Ti on Zr's site in amorphous Cu50Zr50, mean over sites by RPBE on r2SCAN geometries (remark: not checked against measurements; a learned potential made the glass; only 1 site gave a value) → substitution energy (against bulk Ti and bulk Zr) 0.25 eV
one magnesium atom replacing a host atom 4.0 Å beneath the (111) face of ferromagnetic nickel by rev-vdW-DF2 (remark: this method missed its lab check on pure metals) → substitution energy (Mg taken from solid Mg, Ni returned to ferromagnetic solid Ni) -0.12 eV
Al in place of one N atom 2.1 Å below the TiN(100) surface by r2SCAN+rVV10 on rescaled rev-vdW-DF2 geometries (remark: the same calculation in rev-vdW-DF2 missed its lab check on pure metals; metastable, as a structure with a displaced host atom lies over 1 eV lower) → substitution energy (Al taken from solid Al, N returned to gaseous NH3 minus 3/2 H2) 8.07 eV
Rh_Ru defect 0.2 Å beneath the CsCl-type RuSi(110) surface with mixed Ru/Si termination by rev-vdW-DF2 (remark: this method missed its lab check on pure metals) → substitution energy (Rh taken from solid Rh, Ru returned to solid Ru) -0.52 eV, segregation energy (from the like site 4.2 Å deep, negative if this site is favored) -0.41 eV